Task: estimate the SevenNet-0 (machine-learned potential) result for trigonal RhRb₃F₆ (P3̄m1).
Answer: elastic constant C44 5.65 GPa, highest zone-centre vibration of the computed cell 488.3 cm⁻¹, Poisson's ratio (Hill average) 0.230, longitudinal speed of sound in a polycrystal 2.679 km/s, transverse speed of sound in a polycrystal 1.586 km/s and elastic Debye temperature 182.5 K

Q: What does PET-MAD-S 1.6 (machine-learned potential) give for SnAg2InBi (P3m1)?
A: The elastic constant C44 is 16.66 GPa, the highest zone-centre vibration of the computed cell is 145.8 cm⁻¹, the Poisson's ratio (Hill average) is 0.401, the longitudinal speed of sound in a polycrystal is 2.806 km/s, the transverse speed of sound in a polycrystal is 1.141 km/s and the elastic Debye temperature is 130.9 K.

Task: estimate the PET-OMAD-S (machine-learned potential) result for tetragonal Nb₃Ta₂Zr (P4/mmm).
Answer: elastic constant C44 14.31 GPa, Poisson's ratio (Hill average) 0.438, longitudinal speed of sound in a polycrystal 3.769 km/s, transverse speed of sound in a polycrystal 1.255 km/s and elastic Debye temperature 161.5 K

Q: What does GGA-PBEsol give for tetragonal RuNb₂Si₂ (P4/mbm)?
A: The elastic constant C44 is 128.5 GPa, the Poisson's ratio (Hill average) is 0.260, the longitudinal speed of sound in a polycrystal is 7.113 km/s, the transverse speed of sound in a polycrystal is 4.052 km/s and the elastic Debye temperature is 544.7 K.

Q: What does PET-OMat-S (machine-learned potential) give for rhombohedral Cu₃Pt₃Ag₂ (R3̄m)?
A: The elastic constant C44 is 45.18 GPa, the highest zone-centre vibration of the computed cell is 231.6 cm⁻¹, the energy of mixing from Pt5Cu3 and Ag5Cu3 in the R-3m structure is 17.31 meV/atom, the Poisson's ratio (Hill average) is 0.349, the longitudinal speed of sound in a polycrystal is 4.068 km/s and the transverse speed of sound in a polycrystal is 1.960 km/s.

Task: estimate the MACE-MPA-0 (machine-learned potential) result for tetragonal PdLa₂O₂ (I4/mmm).
Answer: elastic constant C44 23.00 GPa and Poisson's ratio (Hill average) 0.301

Q: What does EAM (force field) give for tetragonal NiPt₂Fe₃ (P4/mmm)?
A: The elastic constant C44 is 98.12 GPa, the Poisson's ratio (Hill average) is 0.388, the longitudinal speed of sound in a polycrystal is 3.814 km/s, the transverse speed of sound in a polycrystal is 1.630 km/s and the elastic Debye temperature is 238.4 K.

Task: estimate the PET-OMat-S (machine-learned potential) result for CsKNa2SeTe (P4mm).
Answer: elastic constant C44 7.89 GPa, energy of mixing from K2Na2SeTe and Cs2Na2SeTe in the P4mm structure 7.384 meV/atom, Poisson's ratio (Hill average) 0.271, longitudinal speed of sound in a polycrystal 2.837 km/s, transverse speed of sound in a polycrystal 1.591 km/s and elastic Debye temperature 160.1 K

Q: What does PET-OMAD-S (machine-learned potential) give for tetragonal CuAgY (I4mm)?
A: The elastic constant C44 is 34.32 GPa, the Poisson's ratio (Hill average) is 0.338, the longitudinal speed of sound in a polycrystal is 4.091 km/s, the transverse speed of sound in a polycrystal is 2.023 km/s and the elastic Debye temperature is 254.4 K.

Q: What does GGA-PBEsol give for trigonal FeRaLiF₆ (P312)?
A: The elastic constant C44 is 27.97 GPa, the largest spin moment on one atom is 4.037 μB, the Poisson's ratio (Hill average) is 0.319, the longitudinal speed of sound in a polycrystal is 3.891 km/s, the transverse speed of sound in a polycrystal is 2.005 km/s and the elastic Debye temperature is 269.6 K.

Task: estimate the EAM (force field) result for tetragonal Ag₈Ni (I4/mmm).
Answer: elastic constant C44 53.03 GPa, Poisson's ratio (Hill average) 0.358, longitudinal speed of sound in a polycrystal 3.926 km/s, transverse speed of sound in a polycrystal 1.848 km/s and elastic Debye temperature 243.0 K

Q: What does PET-OMAD-S (machine-learned potential) give for Nb2Si3C5 (P3m1)?
A: The elastic constant C44 is 43.23 GPa and the Poisson's ratio (Hill average) is 0.322.

Q: What does SevenNet-0 (machine-learned potential) give for hexagonal Al₃Zn₂NiY₃ (P6̄2m)?
A: The elastic constant C44 is 25.57 GPa, the Poisson's ratio (Hill average) is 0.369, the longitudinal speed of sound in a polycrystal is 4.592 km/s, the transverse speed of sound in a polycrystal is 2.095 km/s and the elastic Debye temperature is 260.9 K.

Q: What does MACE-MPA-0 (machine-learned potential) give for tetragonal Y₂MgCa (P4/mmm)?
A: The elastic constant C44 is 29.59 GPa, the Poisson's ratio (Hill average) is 0.255, the longitudinal speed of sound in a polycrystal is 4.427 km/s, the transverse speed of sound in a polycrystal is 2.538 km/s and the elastic Debye temperature is 263.6 K.

Q: What does GGA-PBEsol give for rhombohedral Tl₂SrBaI₆ (R3)?
A: The elastic constant C44 is 4.06 GPa, the Poisson's ratio (Hill average) is 0.411, the longitudinal speed of sound in a polycrystal is 1.965 km/s, the transverse speed of sound in a polycrystal is 0.765 km/s and the elastic Debye temperature is 71.26 K.

Q: What does PET-MAD-S 1.6 (machine-learned potential) give for BaZn2AlSn (I4mm)?
A: The elastic constant C44 is 4.60 GPa, the Poisson's ratio (Hill average) is 0.367, the longitudinal speed of sound in a polycrystal is 3.350 km/s, the transverse speed of sound in a polycrystal is 1.537 km/s and the elastic Debye temperature is 178.8 K.

Task: estimate the MEAM (force field) result for tetragonal Cu₄Pt (I4/m).
Answer: elastic constant C44 70.99 GPa, Poisson's ratio (Hill average) 0.370, longitudinal speed of sound in a polycrystal 4.249 km/s, transverse speed of sound in a polycrystal 1.931 km/s and elastic Debye temperature 279.3 K

Q: What does PET-OMAD-S (machine-learned potential) give for rhombohedral Al₇La₆ (R3̄m)?
A: The elastic constant C44 is 16.49 GPa, the Poisson's ratio (Hill average) is 0.315, the longitudinal speed of sound in a polycrystal is 3.858 km/s, the transverse speed of sound in a polycrystal is 2.003 km/s and the elastic Debye temperature is 230.7 K.

Q: What does PET-OMat-S (machine-learned potential) give for Cr3Al4 (I4/mmm)?
A: The elastic constant C44 is 126.5 GPa, the Poisson's ratio (Hill average) is 0.252, the longitudinal speed of sound in a polycrystal is 7.347 km/s, the transverse speed of sound in a polycrystal is 4.229 km/s and the elastic Debye temperature is 586.1 K.

Task: estimate the r²SCAN result for tetragonal AgRbC₂ (P4/mmm).
Answer: elastic constant C44 1.69 GPa and Poisson's ratio (Hill average) 0.298

Q: What does MACE-MPA-0 (machine-learned potential) give for trigonal ZnBeMgTe₃ (P3m1)?
A: The elastic constant C44 is 14.80 GPa, the Poisson's ratio (Hill average) is 0.328, the longitudinal speed of sound in a polycrystal is 4.078 km/s, the transverse speed of sound in a polycrystal is 2.062 km/s and the elastic Debye temperature is 224.6 K.

Q: What does GGA-PBEsol give for Fe6BGe2 (P-62m)?
A: The elastic constant C44 is 124.8 GPa, the Poisson's ratio (Hill average) is 0.306, the longitudinal speed of sound in a polycrystal is 6.204 km/s, the transverse speed of sound in a polycrystal is 3.281 km/s and the elastic Debye temperature is 491.2 K.

Task: estimate the MACE-MPA-0 (machine-learned potential) result for tetragonal Ni₃Fe₂Mn₂ (I4mm).
Answer: elastic constant C44 128.4 GPa and Poisson's ratio (Hill average) 0.221

Task: estimate the PET-OMAD-S (machine-learned potential) result for trigonal V₂Nb₃Ta₂N₇ (P3m1).
Answer: elastic constant C44 194.8 GPa and Poisson's ratio (Hill average) 0.226

Task: estimate the GGA-PBEsol result for tetragonal boron monophosphide (BP) (P4₂/mnm).
Answer: elastic constant C44 135.4 GPa, Poisson's ratio (Hill average) 0.187, Vickers hardness (empirical estimate) 18.53 GPa, longitudinal speed of sound in a polycrystal 10.59 km/s, transverse speed of sound in a polycrystal 6.570 km/s and elastic Debye temperature 936.7 K
Measurements on BP (F-43m) find a Poisson's ratio of 0.19, a Vickers hardness of 33 GPa (indentation) and a Debye temperature of 985 K.

Q: What does PET-OMat-S (machine-learned potential) give for tetragonal Ta₂TiSi₂ (P4/mbm)?
A: The elastic constant C44 is 138.3 GPa, the Poisson's ratio (Hill average) is 0.242, the longitudinal speed of sound in a polycrystal is 5.876 km/s, the transverse speed of sound in a polycrystal is 3.430 km/s and the elastic Debye temperature is 453.4 K.

Q: What does GGA-PBEsol give for RbNa2Au3Bi2 (R-3m)?
A: The elastic constant C44 is 20.84 GPa, the Poisson's ratio (Hill average) is 0.267, the longitudinal speed of sound in a polycrystal is 2.281 km/s, the transverse speed of sound in a polycrystal is 1.285 km/s and the elastic Debye temperature is 141.8 K.

Q: What does PET-MAD-S 1.6+D3(BJ) (machine-learned potential) give for rhombohedral RbCsI₂Cl₁₂ (R3̄m)?
A: The elastic constant C44 is 7.10 GPa, the highest zone-centre vibration of the computed cell is 280.6 cm⁻¹, the energy of mixing from CsICl6 and RbICl6 in the R-3m structure is -0.567 meV/atom, the Poisson's ratio (Hill average) is 0.277, the longitudinal speed of sound in a polycrystal is 2.749 km/s and the transverse speed of sound in a polycrystal is 1.528 km/s.

Task: estimate the PET-OMat-S (machine-learned potential) result for trigonal Pd₂Pt₇ (P3̄1m).
Answer: elastic constant C44 34.65 GPa, Poisson's ratio (Hill average) 0.416, longitudinal speed of sound in a polycrystal 3.869 km/s, transverse speed of sound in a polycrystal 1.468 km/s and elastic Debye temperature 198.8 K

Q: What does PET-OMAD-S (machine-learned potential) give for InGa5NP4As (R3)?
A: The elastic constant C44 is 37.65 GPa, the highest zone-centre vibration of the computed cell is 491.8 cm⁻¹, the energy of mixing from In6NP4As and Ga6NP4As in the R3 structure is 4.201 meV/atom, the Poisson's ratio (Hill average) is 0.270, the Vickers hardness (empirical estimate) is 6.705 GPa and the longitudinal speed of sound in a polycrystal is 5.431 km/s.

Q: What does HSE give for YbAsO4 (I41/amd)?
A: The elastic constant C44 is 76.51 GPa, the Poisson's ratio (Hill average) is 0.308, the longitudinal speed of sound in a polycrystal is 6.046 km/s, the transverse speed of sound in a polycrystal is 3.183 km/s and the elastic Debye temperature is 456.4 K.

Task: estimate the HSE result for MgGa2SnAs4 (I-42m).
Answer: elastic constant C44 43.73 GPa, Poisson's ratio (Hill average) 0.269, longitudinal speed of sound in a polycrystal 4.737 km/s, transverse speed of sound in a polycrystal 2.663 km/s and elastic Debye temperature 301.2 K